Formula  Case  Method  Remark  Arrhenius activation energy of the surface reaction starting from the adsorbed state at 250 °C [eV]  log10[k(250 °C)/s⁻¹] for the adsorbed precursor state reacting  Decadic logarithm of the reverse reaction rate constant, k in s⁻¹, at 250 °C  log10 γ (γ = reaction probability per collision) at 250 °C
amorphous SiO2 with 4.1 OH per nm²  reaction O-H* + ZrCl4 → O-ZrCl3* + HCl at a full inhibitor layer of (dimethylamino)trimethylsilane (bound by SiMe3(NMe2) + H* → SiC3H9* + C2H7N; 2.8 per nm²), 1.45 nm² cell, gas at 10 Pa  transition-state theory on optB88-vdW//r2SCAN+rVV10  not checked against measurements; one patch of a glass that a learned potential made; the slab has a lower form; with estimated vibrations  1.14  0.1  10.7  -10.7
β-Si3N4(0001) slab carrying 6.0 OH and 6.0 NH surface groups per nm²  reaction Mo(CO)6 → Mo(CO)5* + CO, at a gas pressure of 10 Pa, in a 1.50 nm² simulation cell  transition-state theory on HSE06-D3(BJ)//r2SCAN+rVV10  r2SCAN+rVV10 missed its lab check on sticking probabilities; the slab has a lower form  1.47  -1.0  8.0  -12.8